First-principles data

crystal	space group	system	theory	result
NaLaHf2O6	I-42m	+2% biaxial strain in the (110) plane	DFT (r2SCAN)	average volume per atom 13.5 A^3/atom
KLaTiO4	P4/nmm	-	DFT (r2SCAN)	conduction-band effective mass 0.88 m₀